Computed values

arsenopyrite-type OsAsS / r²SCAN+rVV10 / magnetic moment: 0.00 μB per atom
CrVO4-type TlPO4 / r²SCAN+rVV10 / magnetic moment: 0.00 μB per atom
V3W3B8 [Pmm2] / DFT-r2SCAN (remark: the magnetic order is undecided) / magnetic moment: 0.00 μB per atom
Hf5TlN4 [R-3m, #166] / DFT-r2SCAN / magnetic moment: 0.00 μB per atom
NbTl3Se4 [I-43m, #217] / r²SCAN+rVV10 / magnetic moment: 0.00 μB per atom
Fe9Ca4O17 [P1, #1] / r²SCAN+U+rVV10 / magnetic moment: 0.47 μB per atom
Zn2CdMg2S5 [Cmc2_1, #36] / DFT-HSE06 / magnetic moment: 0.00 μB per atom
Sc2CdS4 [Fd-3m, #227] / r²SCAN+rVV10 / magnetic moment: 0.00 μB per atom
AlRu4Ge3 [R3, #146] / DFT-r2SCAN / magnetic moment: 0.00 μB per atom
orthorhombic perovskite GaHoO3 / DFT-PBEsol (remark: 4f moments left out) / magnetic moment: 0.00 μB per atom
CuTaO3 [C2/m] / HSEsol / magnetic moment: 0.00 μB per atom
CdAl4P4Se [R3m] / r²SCAN+rVV10 / magnetic moment: 0.00 μB per atom
NaIn7Nb8F48 [R-3] / DFT-r2SCAN / magnetic moment: 0.00 μB per atom
TcCs2I4Cl2 [I4/mmm, #139] / r²SCAN+rVV10 / magnetic moment: 0.00 μB per atom
CdCa7Ge16O40 [P1, #1] / DFT-HSE06 / magnetic moment: 0.00 μB per atom
NiNd2Sb4 [P-4m2, #115] / r²SCAN+rVV10 (remark: 4f moments left out) / magnetic moment: 0.00 μB per atom
Zr2Be3Si [Fmmm] / DFT-r2SCAN / magnetic moment: 0.00 μB per atom
Mo3Sc2O12 [Pbcn, #60] / r²SCAN+U / magnetic moment: 0.00 μB per atom
Ag4TiIr3(SO4)8 [P-1] / r²SCANh (remark: the magnetic order is undecided) / magnetic moment: 0.02 μB per atom
Mn16O31Se [Cm, #8] / DFT-HSE06 (remark: the magnetic order is undecided) / magnetic moment: 0.12 μB per atom
ReTa7Ba8O16N8 [P4mm, #99] / DFT-r2SCAN / magnetic moment: 0.00 μB per atom
SnHf16Ba15O48 [I4mm, #107] / r²SCAN0 / magnetic moment: 0.00 μB per atom
Na2Mg2C12O12·2H2O [P2_1/c, #14] / DFT-r2SCAN / magnetic moment: 0.00 μB per atom
Be2Ge2As3P [C2] / r²SCAN+rVV10 / magnetic moment: 0.00 μB per atom